r2SCAN+rVV10 with HSE06 band edges run on monolayer MoTe2/Sc(10-10) interface (remark: this method failed a lab check: a barrier's change between two contacts, against spectra) finished: Schottky barrier height for electrons = 0.744 eV, Schottky barrier height for holes = 0.632 eV
r2SCAN+rVV10 run on Ag(100) (Fm-3m) grown on Si3Ge(210) (P-4m2) [diamond structure (310)] finished: shortest distance across the interface = 2.52 Å, interfacial dipole energy = -0.537 eV
r2SCAN+rVV10 with HSE06 band edges run on LaAlO3(110) (Pm-3m) grown on CdS(110) (F-43m) finished: VBO (LaAlO3 − CdS) = -1.31 eV, CBO (LaAlO3 − CdS) = 1.45 eV
r2SCAN+rVV10 run on CoGe(100) (C2/m) grown on Cu(110) (Fm-3m) finished: work of separation per unit area = 3.72 J/m2, shortest distance across the interface = 2.51 Å, contact potential difference (CPD) = 0.160 eV
r2SCAN+rVV10 run on Co2Si(001) (Pnma) grown on InSe(0001) (R3m) (remark: this method failed a lab check: work of separation) finished: work of separation per unit area = 1.05 J/m2
DFT-r2SCAN run on Bi/Ge(111) contact finished: specific interfacial energy = 0.362 J/m2
r2SCAN+rVV10 with HSE06 band edges run on MoTe2(0001) (P63/mmc) grown on BN(0001) (P63/mmc) finished: VBO (MoTe2 − BN) = 1.86 eV, CBO (MoTe2 − BN) = -2.45 eV
r2SCAN+rVV10 run on K(110) (Im-3m) grown on Cs2GeF6(110) (Fm-3m) finished: shortest distance across the interface = 2.77 Å, interfacial dipole energy = 0.858 eV
r2SCAN+rVV10 run on monolayer MoSSe (Se side down)/Os(0001) interface finished: energy per unit area to separate the interface into unrelaxed slabs = 1.19 J/m2, vertical distance between the monolayer and the surface = 2.50 Å, contact work function = 5.52 eV, E_vac(with sheet) − E_vac(without sheet) = -0.244 eV
r2SCAN+rVV10 run on Ca3PN(110) (Pm-3m) grown on BaSnO3(110) (Pm-3m), lattice match 2 finished: work of separation per unit area = 1.19 J/m2, shortest distance across the interface = 2.31 Å, interfacial dipole energy = -2.44 eV
DFT-r2SCAN run on Y12Mn5C15 in P-62m, no. 189 finished: maximum on-site magnetic moment = 1.75 μ_B, saturation magnetisation μ_0M_s = 0.06 T, magnitude of the spin polarization at the Fermi level = 31 %, ferromagnetic stabilization energy relative to the lowest competing magnetic order = 11 meV per magnetic atom
r2SCAN+rVV10 run on SrSe(100) (Fm-3m) grown on ScNbO4(010) (P2/c) finished: work of separation per unit area = 0.570 J/m2, shortest distance across the interface = 2.57 Å, interfacial dipole energy = -0.157 eV
HSE06 + spin-orbit coupling run on In0.3125Al0.375Ga0.3125As/In0.25Ga0.75As0.8125P0.1875 interface (substrate: GaAs(001)) finished: CBO (In0.25Ga0.75As0.8125P0.1875 − In0.3125Al0.375Ga0.3125As) = -0.191 eV, VBO (In0.3125Al0.375Ga0.3125As − In0.25Ga0.75As0.8125P0.1875) = -0.0891 eV, theoretical band gap of In0.3125Al0.375Ga0.3125As = 1.45 eV, theoretical band gap of In0.25Ga0.75As0.8125P0.1875 = 1.17 eV
r2SCAN+rVV10 with HSE06 band edges run on PbTiO3(100) (P4mm) grown on AlInAs2(100) (P-4m2) [zincblende (110)] finished: VBO (PbTiO3 − AlInAs2) = -2.11 eV, CBO (PbTiO3 − AlInAs2) = -0.652 eV
r2SCAN+rVV10 run on Au(111) (Fm-3m) grown on MgTe(10-10) (P63mc) (remark: this method failed a lab check: work of separation) finished: work of separation per unit area = 0.969 J/m2
r2SCAN+rVV10 with HSE06 band edges run on HfNBr/Mo0.5W0.5Se2 van der Waals heterostructure (remark: this method failed a lab check: barrier for holes) finished: VBO (Mo0.5W0.5Se2 − HfNBr) = 1.57 eV
r2SCAN+rVV10 with HSE06 band edges run on P63mc PbI2(0001) [4H polytype] on P-421m BaTe3(101) finished: VBO (PbI2 − BaTe3) = -0.887 eV, CBO (PbI2 − BaTe3) = -0.0704 eV
HSE06 with r2SCAN's spin-orbit shift run on HfS3 on HfS2 finished: theoretical band gap of HfS2 = 2.01 eV, theoretical band gap of HfS3 = 1.94 eV
r2SCAN+rVV10 run on KAs(010) (P212121) grown on ZnO(0001)A (P63mc) finished: work of separation per unit area = 1.14 J/m2, shortest distance across the interface = 2.47 Å, interfacial dipole energy = -1.66 eV
r2SCAN+rVV10 with HSE06 band edges run on P2/c Lu2WO6(001) on Fd-3m Si(110) finished: VBO (Lu2WO6 − Si) = -3.75 eV, CBO (Lu2WO6 − Si) = -0.119 eV
r2SCAN+rVV10 run on In2GeSe in I-42d finished: ΔH_f = -0.31 eV per atom
DFT-r2SCAN run on CuCdGaS3 in Cm, no. 8 finished: work of adhesion at the interface with Ag(001) calculated with the r2SCAN functional = 0.65 J/m2, interface energy γ_int with the (001) face of silver from r²SCAN = 0.80 J/m2, wetting ratio with the silver (001) surface calculated using the r²SCAN meta-GGA = 0.32
r2SCAN+rVV10 with HSE06 band edges run on GaS on BiITe finished: CBO (GaS − BiITe) = 1.09 eV
r2SCAN+rVV10 run on WSeTe/MoTe2 van der Waals heterostructure finished: binding energy E_b = 17.3 meV Å⁻², vertical distance between the layers = 3.92 Å, interface dipole potential step = -0.0647 eV